## MgCd5S4TeSe [Pm, No. 6]
r²SCAN+D3(BJ)-ATM results
remark: doubtful
mean electronic dielectric constant ε∞: 5.648
mean long-wavelength refractive index: 2.377

## GaZnTi6 [Pm-3, No. 200]
DFT-r2SCAN results
electronic density of states near the Fermi level (within about 0.2 eV): 0.746 states/eV per atom

## Y2AsBi [P4/nmm, No. 129]
DFT-HSE06 results
electronic density of states near the Fermi level (within about 0.2 eV): 0.124 states/eV per atom

## Pb2AcAgSe4 [I4/mmm, No. 139]
DFT-PBEsol results
bulk modulus B: 56 GPa